{"compound": "RuCoAl", "space_group": "Cmcm", "system": "(001) in-plane biaxial strain of -1.6%", "method": "DFT-r2SCAN", "longest center-to-vertex distance in the Co coordination polyhedron [Å]": 2.980, "out-of-plane strain normal to (001) [%]": 1.033}
{"compound": "TiTaCo₂Si₂", "space_group": "Amm2", "system": "(010) in-plane biaxial strain of -3.6%", "method": "DFT-r2SCAN", "longest center-to-vertex distance in the Co coordination polyhedron [Å]": 2.868, "out-of-plane strain normal to (010) [%]": 6.219}
{"compound": "WMoIrCo", "space_group": "Pmmm", "system": "(001) in-plane biaxial strain of -1.2%", "method": "DFT-r2SCAN", "longest center-to-vertex distance in the Co coordination polyhedron [Å]": 2.699, "out-of-plane strain normal to (001) [%]": 0.986}
{"compound": "Nb10CoRh", "space_group": "C2/m", "system": "-3% biaxial strain in the (100) plane", "method": "DFT-PBEsol", "longest center-to-vertex distance in the Co coordination polyhedron [Å]": 2.823, "out-of-plane strain normal to (100) [%]": 3.703}
{"compound": "MnCoPtNi", "space_group": "Pmmm", "system": "(001) in-plane biaxial strain of -1.5%", "method": "DFT-r2SCAN", "longest center-to-vertex distance in the Co coordination polyhedron [Å]": 2.625, "out-of-plane strain normal to (001) [%]": 1.592}
{"compound": "CoNiB₂", "space_group": "Amm2", "system": "at 12 GPa", "method": "DFT-r2SCAN", "longest center-to-vertex distance in the Co coordination polyhedron [Å]": 2.107, "relative volume change [%]": -3.675}
{"compound": "Co₆Zn₃Si₂Ge", "space_group": "Cmmm", "system": "(001) in-plane biaxial strain of -2%", "method": "DFT-r2SCAN", "remark": "doubtful: two programs disagree under PBEsol", "longest center-to-vertex distance in the Co coordination polyhedron [Å]": 2.729}